DFT results

| Formula | Space group | Method | Result |
|---|---|---|---|
| Cs2P2Se6 | Immm | r²SCAN+rVV10 | pressure coefficient of the mean refractive index 160.99 10⁻³ per GPa; maximum stress-optic constant C 141.8 per TPa; maximum acousto-optical figure of merit n⁶p²/(ρv³) for longitudinal sound waves 572.18 10⁻¹⁵ s³/kg; highest value of the Brillouin figure n⁷p²/(ρv) 4926.6 10⁻⁹ m² s/kg |
| InS | Pbca | DFT-r2SCAN | pressure coefficient of the mean refractive index 128.72 10⁻³ per GPa; maximum stress-optic constant C 76.31 per TPa; maximum acousto-optical figure of merit n⁶p²/(ρv³) for longitudinal sound waves 388.57 10⁻¹⁵ s³/kg; highest value of the Brillouin figure n⁷p²/(ρv) 4863.3 10⁻⁹ m² s/kg |
| Sr2PI | R-3m | r²SCAN+rVV10 | pressure coefficient of the mean refractive index 22.66 10⁻³ per GPa; maximum stress-optic constant C 7.33 per TPa; maximum acousto-optical figure of merit n⁶p²/(ρv³) for longitudinal sound waves 17.6 10⁻¹⁵ s³/kg |
| zinc nitrate | R-3 | r²SCAN+rVV10 | pressure coefficient of the mean refractive index 9.91 10⁻³ per GPa; maximum stress-optic constant C 19.6 per TPa; maximum acousto-optical figure of merit n⁶p²/(ρv³) for longitudinal sound waves 6.32 10⁻¹⁵ s³/kg; highest value of the Brillouin figure n⁷p²/(ρv) 205.9 10⁻⁹ m² s/kg |